Simulation summary

Q: What does r²SCAN give for the (100) surface of HfGe2BiO8 (space group I-4m2) (3.4 Å film)?
A: The average nearest-neighbour interatomic distance is 1.819 Å, the extent of the slab's atomic coordinates along the surface normal is 2.616 Å and the min. internuclear distance is 1.752 Å.